## Ga-Zn-O in the amorphous phase (Ga:Zn at. ratio 1:1), Zn atom (bonded to 4 O; 3.23 Å from the defect) at an O vacancy holding one H (charge -1; as H on metal; the missing O was bonded to 2 Ga and 1 Zn; nearest metals Ga at 1.9 Å, Zn at 1.9 Å, Ga at 2.4 Å, Zn at 3.2 Å and Ga at 3.3 Å)
r²SCAN results
remark: not checked against measurements; a learned potential made the glass; metals trap two of the electrons, and in HSE06 such forms are almost never as stable as charge +1; without the cell's charged background, about 0.2 eV higher per unit of positive charge; with the core hole its sign may differ
initial-state ΔBE(Zn 1s) vs. the Zn mean in the defect-free film: 0.43 eV
initial-state Zn 1s core-level binding energy shift relative to the same atom in the defect-free structure: -0.11 eV

## clean (0001) facet of Ru, bis(ethylcyclopentadienyl)ruthenium adsorbed, surface cell area 1.01 nm²
transition-state theory on optB88-vdW//r²SCAN+rVV10 results
remark: not checked against measurements; crowded by its periodic images; the adsorbed molecule has a nearly broken bond
Arrhenius desorption activation energy of the intact molecule at 250 °C: 2.27 eV
lg(k_des/s⁻¹), molecular desorption, T = 150 °C: -8.7
lg(k_des/s⁻¹), molecular desorption, T = 250 °C: -3.5
lg(k_des/s⁻¹), molecular desorption, T = 350 °C: 0.0
lg(k_des/s⁻¹), molecular desorption, T = 450 °C: 2.5

## NiAl (CsCl structure) Σ3 (112)[1-10] STGB containing P substituted for Al, boundary loaded with 1.24 solute atoms per nm²
r²SCAN + Landauer transport results
remark: this method missed its lab check on pure metals' clean boundaries; may not be converged
RA_doped − RA_clean: 0.072 fΩ m²
specific resistance: 0.363 fΩ m²
R̄: 27.5 %
Landauer conductance per unit cross-sectional area: 0.7593 ×10¹⁵ S/m²

## non-crystalline SiBCN with 8 atom % H (represented by Si28B24N54C8H10), reaction Si-C + HF → Si-F + H-C of one molecule with one Si-C bond, minimum from a search over such bonds
rev-vdW-DF2 on r²SCAN+rVV10 geometries results
remark: barely checked against measurements; the glass is a bond-switching model; this glass's gap and easiest reactions may be those of defects; probably about 0.2 eV too low, to judge by coupled cluster on molecules; the molecule may have easier ways to react; the attacked bond doesn't fully break
saddle-point energy (isolated molecule + pristine glass taken as zero): -0.57 eV

## wurtzite Al0.75Sc0.25N with La on 8.33% of the cation sites, (0001) film at -3% biaxial strain, one quasi-random Al32Sc12La4N48 cell, single domain
r²SCAN results
remark: not checked against measurements
C11: 294 GPa
C12: 165 GPa
C13: 120 GPa
C33: 273 GPa
C44: 66 GPa

## ZnGaInO4 (P2/m), vacancy–H complex (V_Zn–H_i), cation-ordered phase, lowest-total-energy configuration at each defect charge
DD-r²SCAN results
remark: not checked against measurements
relaxation volume of the defect with charge -1, electron chemical potential at the VBM: -3.2 Å³
defect relaxation volume in charge state -1 at E_F = E_CBM: -6.9 Å³
∂E^f/∂ε_biax, (001) plane, tensile ε > 0, q = -1, E_F = VBM: -118 meV/%
formation energy strain slope, uniaxial tension ∥ [100], q = -1, E_F − E_VBM = 0: -31 meV/%

## Al(EtCp)(CH3)2 adsorbed on Al/Co-terminated CoAl(110)
detailed balance with unit sticking on r²SCAN+rVV10//rev-vdW-DF2 results
remark: the same calculation in rev-vdW-DF2 missed its lab check on binding energies; some starts fell apart, so it may be short-lived; the slab's lower magnetic state isn't used
lg(k_des/s⁻¹) at T = 200 °C: -12.5
lg(k_des/s⁻¹) at T = 300 °C: -6.6
lg(k_des/s⁻¹) at T = 400 °C: -2.5

## Al (Fm-3m), Cu-F complex (substitutional Cu and off-center substitutional F on two Al sites), separated by 2.40 Å, their lattice sites by 2.82 Å, no host atom adjacent to both, 2 Al around F, 108-site supercell
RPBE on rescaled r²SCAN geometries results
remark: the same calculation in r2SCAN missed its lab check on indium's pairs in Cu and Ag; takes r2SCAN's k-mesh correction, which is too large for this functional; may include binding to the vacancy beside F; may not be converged with the k-mesh
binding energy E_b (positive values indicate an attractive interaction): 0.125 eV

## the gas-phase dissociative ionization e⁻ + AlMe2(CH2SiMe3) → AlMe2⁺ + CH2SiMe3 + 2 e⁻
PBE0-D3(BJ)//ωB97X-D3(BJ) results
remark: not checked against measurements
thermochemical reaction threshold ΔE(0 K): 9.66 eV

## hydroxylated monoclinic HfO2 (-111) facet with 2.3 terminal OH and 2.3 μ-OH groups per nm², surface O atom (bonded to H and Hf, and to Si of the adsorbate; donating an H bond to O; 0.4 Å above the adsorbate-free surface's top heavy atom) beside reacted SiMe3(OMe) (split into C3H9Si (on O) and CH3O (on Hf)), areal coverage of 0.76 per square nanometer
HSE06 ΔSCF on r²SCAN+rVV10 geometries results
remark: its lab check passed, but had no case like this; other products may be lower
O 1s binding energy (referenced to the vacuum level of the adsorbate-free surface, calibrated to one measured line): 537.45 eV
O 1s binding energy shift relative to the substrate peak: 2.26 eV

## Ge-I, N–Si complex (NGe–SiGe), at the measured lattice, charge 0, Cs symmetry, atom: the defect's Si, with 1 N and 3 Ge as neighbours
r²SCAN results
Einstein frequency along the stiffest axis (all other atoms fixed): 417 1/cm
middle principal Einstein frequency of the atom with the rest of the lattice held fixed: 338 1/cm
Einstein wavenumber along the softest principal axis (all other atoms fixed): 329 1/cm

## Ga-Zn-O in the amorphous phase (Ga:Zn at. ratio 1:2), Zn atom (bonded to 4 O; 3.75 Å from the defect) at an O vacancy (charge 0; the missing O was bonded to 1 Ga and 2 Zn; nearest metals Zn at 1.4 Å, Ga at 1.5 Å, Zn at 2.2 Å, Ga at 3.2 Å and Ga at 3.5 Å)
LAK on r²SCAN geometries results
remark: such values missed their lab check; a learned potential made the glass; the sign means little, as η is near 1
⁶⁷Zn NQCC (C_Q): -19.5 MHz

## the reaction SiI* + H* → HI* + Si* on Mo(110)
r²SCAN+rVV10//rev-vdW-DF2 results
remark: not checked against measurements
ΔE of reaction with adsorbates at infinite separation: 1.29 eV

## t-Hf0.5Zr0.5O2:Zn (P42/nmc) with 3.12% Zn on the cation sublattice and 1.56% charge-compensating V_O on the O sublattice, fully relaxed, single Zr16Hf15ZnO63 SQS
r²SCAN+rVV10 results
mean Born effective charge on Zn atoms: 2.32 e
mean Born effective charge on Hf atoms: 5.27 e
mean Born effective charge on Zr atoms: 5.38 e
mean Born effective charge on O atoms: -2.66 e

## W_6/β-Si3N4(0001) (bare surface), most stable cluster geometry obtained, surface reaction not included
PBEsol results
remark: the same calculation in r2SCAN+rVV10 missed its lab check; rests on an intact structure that is metastable against reacting with the surface; the surface is metastable, as it has a lower form
island binding energy per atom with respect to well-separated adatoms (> 0 if bound): -0.04 eV
ΔE per atom relative to bulk metal: 1.76 eV
E_b = (E_slab + n E_atom − E_cluster/slab)/n: 7.38 eV
ΔE of fission into supported clusters of size 4 and 2: -1.00 eV
ΔE of fission into supported clusters of size 3 and 3: -1.39 eV

## amorphous In-Ga-Zn oxide (In:Ga:Zn = 2:1:1), O atom (bonded to 2 In and 2 Zn; 3.09 Å from the defect) at interstitial H (charge -1; as H on metal; nearest metals Zn at 1.6 Å, In at 2.0 Å, In at 2.4 Å, Zn at 2.8 Å and Ga at 3.7 Å)
HSE06 on r²SCAN geometries results
remark: such values missed their lab check; a learned potential made the glass; usually not the lowest form at this charge; includes a lasting rearrangement of the glass
¹⁷O quadrupole coupling constant (C_Q): -2.50 MHz